[Pb(H2O)6]²⁺ in aqueous solution, distorted pentagonal pyramidal, singlet by ωB97M-V/SMD//B3LYP-D4 with no outer waters -> Pb partial atomic charge (IAO) 1.35 e, IAO group charge averaged over the water ligands 0.11 e, q_IAO(most positive H) 0.430 e
aqueous [Pb(C2H4O7P2)(H2O)]²⁻, distorted pyramidal, with the ion at the apex, singlet, ligand bound by 3 phosphoryl O, protonated at alcohol O; ligand, in any protonation state: 1-hydroxyethane-1,1-diphosphonate by ωB97M-V/SMD//B3LYP-D4 with no outer waters -> Pb partial atomic charge (IAO) 1.25 e, intrinsic atomic orbital charge on the 1-hydroxyethane-1,1-diphosphonate ligand -3.26 e, q_IAO(H2O ligand) 0.00 e, q_IAO(most positive H) 0.407 e
aqueous-phase [Pb(C2H4NO2)(H2O)3]+, roughly square pyramidal, singlet, ligand bound by 1 amine N and 1 carboxyl O; ligand, in any protonation state: glycinate by ωB97M-V/SMD//B3LYP-D4 with no outer waters -> Pb partial atomic charge (IAO) 1.27 e, intrinsic atomic orbital charge on the glycinate ligand -0.58 e, IAO group charge averaged over the water ligands 0.10 e, q_IAO(most positive H) 0.425 e
[Pb(C6H5N3)(H2O)4]²⁺ in aqueous solution, roughly square pyramidal, singlet, ligand bound by 1 ring N, protonated at ring N; ligand, in any protonation state: benzotriazole by ωB97M-V/SMD//B3LYP-D4 with no outer waters -> Pb partial atomic charge (IAO) 1.35 e, intrinsic atomic orbital charge on the benzotriazole ligand 0.21 e, IAO group charge averaged over the water ligands 0.11 e, q_IAO(most positive H) 0.430 e